Computed values

| Crystal | System | Functional | Remark | Result |
|---|---|---|---|---|
| a-InGaZnO4 model prepared by cooling at 3 K/ps | Zn atom (bonded to 4 O and 1 H; to 4 O without the defect; 2.12 Å from the defect) at interstitial H (charge -1; as H on metal; nearest metals In at 1.8 Å, Zn at 1.9 Å, Zn at 2.1 Å, Zn at 2.3 Å and In at 3.2 Å) | HSE06 on r2SCAN geometries | such values missed their lab check; a learned potential made the glass; usually not the lowest form at this charge; includes a lasting rearrangement of the glass | ⁶⁷Zn quadrupole coupling constant (C_Q) 21.2 MHz |
| methylated amorphous SiO2 with 2.8 Si-CH3/nm² and 1.4 OH/nm² (model of SiOCH) | reaction [C4H12NSi]* + Ru(PhEt)(Et-chd) → [C4H12NSi]Ru(PhEt)* + Et-chd (Ru(PhEt)(Et-chd) = (1-ethyl-1,4-cyclohexadiene)(ethylbenzene)ruthenium) at a full inhibitor layer of bis(dimethylamino)dimethylsilane (bound by SiMe2(NMe2)2 + H* → SiC4H12N* + C2H7N; 0.7 per nm²), supercell area 1.45 nm², p_gas = 10 Pa | transition-state theory on ωB97M-V//r2SCAN+rVV10 | not checked against measurements; from a constrained structure, not a true saddle; one patch of a glass that a learned potential made; other bonds change too; the slab may have a lower form; with estimated vibrations | log10 of the net rate per site in s⁻¹ at 150 °C, ignoring competing reactions -26.5; log10 of the net rate per site in s⁻¹ at 250 °C, ignoring competing reactions -21.9; log10 of the net rate per site in s⁻¹ at 350 °C, ignoring competing reactions -18.8 |